Calculated properties

r²SCAN + spin-orbit coupling gives CuNbS3 [Pnma] a valence spin splitting of 0.00 meV, a valence spin splitting coefficient α of 0.00 eV Å, a conduction spin splitting of 0.00 meV and a conduction spin splitting coefficient α of 0.00 eV Å. r²SCAN+rVV10 shifted to the HSE06 gap gives SrBi2Se4 [Cmcm] a refractive index at 589 nm (along a) of 5.26, a refractive index at 589 nm (along b) of 4.50 and a refractive index at 589 nm (along c) of 4.23. r²SCAN gives FeCo6 [R-3m] a mean Bader charge (Fe) of 0.26 e and a mean Bader charge (Co) of -0.04 e. r²SCAN predicts that Ni2AuIn [P4/mmm] has a colour CIELAB (L*) of 79, a colour CIELAB (a*) of 0.00, a colour CIELAB (b*) of 6 and a colour CIELAB (C*) of 6. r²SCAN+rVV10 shifted to the HSE06 gap predicts that Na3ReCl7 [Cm] has a refractive index at long wavelengths of 1.72, an electronic permittivity of 2.94, a refractive index at 589 nm of 1.76, a birefringence at long wavelengths of 0.012, a birefringence at 589 nm of 0.016 and a Abbe number of 20. r²SCAN+rVV10 predicts that C16H20CuMo6N6O22 [P-1] has a volume of 10 Å³ per atom. r²SCAN gives Rb3AcSb2O6 [P-3m1] an electron density of states mass of 1.6 m_e, an effective density of conduction states at 300 K of 5e+19 per cm³, a distance to the next conduction band of 0.87 eV, a hole mass of 1.8 m_e, a hole density of states mass of 4.9 m_e and an effective density of valence states at 300 K of 2.7e+20 per cm³. HSE06 gives K3Au3Bi2 [R-3m] a calculated band gap of 1.2 eV.